crystal  symmetry  measured  functional  remark  result
zinc diarsenide  #14  Debye temperature = 234 K (monoclinic)  r²SCAN  -  maximum phonon frequency 275 1/cm; ⟨ωph⟩ 171 1/cm; θD (from mean phonon frequency) 328 K; maximum phonon gap width Δω_max 0 1/cm; ZPE 31.8 meV per atom; cV(298 K) 0.326 J/(g K)
copper selenate  #62  -  r²SCAN  -  maximum phonon frequency 951 1/cm; maximum ωLO(Γ) 951 1/cm; ⟨ωph⟩ 387 1/cm; θD (from mean phonon frequency) 742 K; maximum phonon gap width Δω_max 142 1/cm; ZPE 71.9 meV per atom
Na2Si2S5  #63  -  r²SCAN  -  maximum phonon frequency 631 1/cm; ⟨ωph⟩ 250 1/cm; θD (from mean phonon frequency) 479 K; maximum phonon gap width Δω_max 99 1/cm; ZPE 46.4 meV per atom; cV(298 K) 0.733 J/(g K)
ZrMoP  #189  -  r²SCAN  -  maximum phonon frequency 435 1/cm; ⟨ωph⟩ 237 1/cm; θD (from mean phonon frequency) 455 K; maximum phonon gap width Δω_max 30 1/cm; ZPE 44.2 meV per atom; cV(298 K) 0.305 J/(g K)
Ta3O8  Pmma  -  r²SCAN  has imaginary modes; may be too low, without LO-TO splitting  maximum phonon frequency 979 1/cm
CsGd2Ag3Se5  #63  -  r2SCAN+rVV10  -  maximum phonon frequency 195 1/cm; ⟨ωph⟩ 108 1/cm; θD (from mean phonon frequency) 208 K; maximum phonon gap width Δω_max 11 1/cm; ZPE 20.2 meV per atom; cV(298 K) 0.229 J/(g K)
VCr2Ga  Ama2  -  r²SCAN  -  maximum phonon frequency 278 1/cm; ⟨ωph⟩ 198 1/cm; θD (from mean phonon frequency) 379 K; maximum phonon gap width Δω_max 0 1/cm; ZPE 36.7 meV per atom; cV(298 K) 0.410 J/(g K)
Ca3GeO4Cl2  #62  -  r²SCAN  -  maximum phonon frequency 786 1/cm; maximum ωLO(Γ) 786 1/cm; ⟨ωph⟩ 292 1/cm; θD (from mean phonon frequency) 560 K; maximum phonon gap width Δω_max 159 1/cm; ZPE 54.2 meV per atom
double perovskite lanthanum nickel manganite  #14  -  r2SCAN+U  -  maximum phonon frequency 678 1/cm; ⟨ωph⟩ 325 1/cm; θD (from mean phonon frequency) 624 K; maximum phonon gap width Δω_max 32 1/cm; ZPE 60.5 meV per atom; cV(298 K) 0.408 J/(g K)
YPSe2S2  #2  -  r2SCAN+rVV10  -  maximum phonon frequency 605 1/cm; maximum ωLO(Γ) 605 1/cm; ⟨ωph⟩ 218 1/cm; θD (from mean phonon frequency) 418 K; maximum phonon gap width Δω_max 75 1/cm; ZPE 40.5 meV per atom
ZnMn3F8  C222  -  r2SCAN+U  -  maximum phonon frequency 483 1/cm; maximum ωLO(Γ) 483 1/cm; ⟨ωph⟩ 245 1/cm; θD (from mean phonon frequency) 471 K; maximum phonon gap width Δω_max 0 1/cm; ZPE 45.6 meV per atom
Ba2ZnGeO  #11  -  r2SCAN+rVV10  -  maximum phonon frequency 446 1/cm; maximum ωLO(Γ) 446 1/cm; ⟨ωph⟩ 140 1/cm; θD (from mean phonon frequency) 268 K; maximum phonon gap width Δω_max 122 1/cm; ZPE 26.0 meV per atom